- URh2Ge2 (Fmmm): MACE-MPA-0 (machine-learned potential) E_form -0.54 eV/atom
- monoclinic Pb₃Zn₃S₂Se₄ (Cm): DFT (PBEsol) E_form -0.48 eV/atom
- cubic Cr₄CoRh (F-43m): SevenNet-l3i5 (machine-learned potential) E_form 0.04 eV/atom
- tetragonal EuMgSb (I4/mmm): DFT (r2SCAN) E_form -0.92 eV/atom
- monoclinic CoPt₃GeSi₃ (Pm): DFT (PBEsol) E_form -0.66 eV/atom
- monoclinic TaNbPdSe₆ (Cm): rVV10 E_form -0.64 eV/atom
- monoclinic Mg₂Al (C2/c): hybrid DFT (HSE06) E_form 0.02 eV/atom
- orthorhombic Sc₂SiSe (Cmcm): SOGGA11 E_form -1.34 eV/atom
- triclinic KHTeO₃ (P-1): DFT (r2SCAN) E_form -1.41 eV/atom
- monoclinic Pd₄In₃Sn₃ (P2/c): DFT (PBEsol) E_form -0.44 eV/atom
- monoclinic C₄Cl₆ (C2/m): r2SCAN+D3(BJ) E_form 0.06 eV/atom
- orthorhombic AuLi₂ (Pnma): MS-PBEl E_form -0.46 eV/atom
- tetragonal Ba₂Zn₇Ge (P-4m2): vdW-DF-C09 (remark: doubtful: it includes the strain energy of another functional's geometry) E_form -0.20 eV/atom
- orthorhombic Cd₄AsSe₂I (Aem2): DFT-LDA (remark: doubtful: it includes the strain energy of another functional's geometry) E_form -0.39 eV/atom
- monoclinic Ta₄Mo₃ (C2/m): WC (remark: doubtful: it includes the strain energy of another functional's geometry) E_form -0.17 eV/atom
- hexagonal Y₅Ga₃ (P6₃/mcm): DFT (PBEsol) E_form -0.52 eV/atom